Within r²SCAN molecular dynamics, the recoil ejection of AlCl from the surface of initially adsorbate-free Al(111) slab with Cl added at an areal density of 10.9 nm⁻² (kick along the outward normal to the group fragment of 1 Al and 1 Cl as a whole with ligands that it shared with its neighbours, which has 7 Al-Al and 1 Cl-Al bonds to the surface and whose Al lies 5.66 Å below the highest atom, 0.83 nm² cell at 0 K, one trajectory after a recoil of 3.125 eV) is found to have a kinetic energy of the fragment of 1 Al and 1 Cl along the normal (at 192.46 fs) of 0.28 eV, a kinetic energy of the fragment of 1 Al and 1 Cl along the normal (at 254.79 fs) of 0.19 eV, a kinetic energy of the fragment of 1 Al and 1 Cl along the normal (at 317.13 fs) of 0.27 eV, a kinetic energy of the fragment of 1 Al and 1 Cl along the normal (at 367.77 fs) of 0.31 eV, a kinetic energy of the fragment of 1 Al and 1 Cl along the normal (at 418.42 fs) of 0.30 eV and a kinetic energy of the fragment of 1 Al and 1 Cl along the normal (at 472.96 fs) of 0.29 eV.